Calculated properties

Formula	Symmetry	System	Functional	Remark	Highest phonon wavenumber at q = 0 (without LO–TO splitting) [cm⁻¹]
tetragonal Pt2CoAl3	P4/mmm	-	HSE06	without LO-TO splitting	388
monoclinic ordered In0.5Al1.5NAs	Cm	-	MACE-MPA-0 (machine-learned potential)	doubtful: it relaxed to a cell whose proportions differ from the given one's by over 8%; without LO-TO splitting	502
trigonal CsRbLiRhBr6	P3m1	-1.5% biaxial strain in the (11-20) plane	r²SCAN	without LO-TO splitting	297
orthorhombic FrAuSe	Cmcm	-	r²SCAN	without LO-TO splitting	240